## reaction Rh(acac)(cod)* → Rh(cod)* + acac* on Rh(211) precovered with 11.2 H per nm², 1.78 nm² cell, acac: acetylacetonate, cod: 1,5-cyclooctadiene
rev-vdW-DF2 results
remark: this method missed its lab check on clean surfaces' barriers; only an estimate, as no saddle converged
activation energy from the adsorbed reactant: 0.29 eV

## MoO2I2(ads) → MoOI2(ads) + O(ads) on Mo(321) at a H precoverage of 10.8 nm⁻², supercell area of 1.11 nm²
rev-vdW-DF2 results
remark: this method missed its lab check on clean surfaces' barriers; the layer rearranges into a higher form than its reference, and a lower one may exist; it may split as it lands
activation energy from the adsorbed reactant: 0.58 eV

## surface reaction HCOOH_ads → HCO_ads + OH_ads on Ru(10-15) with an O precoverage of 8.9 × 10¹⁴ atoms/cm², supercell area of 1.35 nm²
optB88-vdW//rev-vdW-DF2 results
remark: the same calculation in rev-vdW-DF2 missed its lab check on clean surfaces' barriers; the barrier may be too high, as the path starts above the reactants' lowest state; the layer rearranges into a higher form than its reference, and a lower one may exist; the search may have missed a lower arrangement of the layer
activation energy from the adsorbed reactant: 1.25 eV
difference in gas-referenced transition-state energy between the covered and clean surfaces (covered − clean): 1.11 eV

## the reaction Ir(hfac)(CO)2* → Ir(CF3C(O)CC(CF3)O)(CO)2* + H* on Ir(111) precovered with 1.2 hfac per nm², 1.61 nm² cell, hfac: hexafluoroacetylacetonate
optB88-vdW//rev-vdW-DF2 results
remark: the same calculation in rev-vdW-DF2 missed its lab check on clean surfaces' barriers
activation energy from the adsorbed reactant: 1.08 eV
apparent activation energy relative to the gas-phase reactant: -1.96 eV
difference in gas-referenced transition-state energy between the covered and clean surfaces (covered − clean): -0.30 eV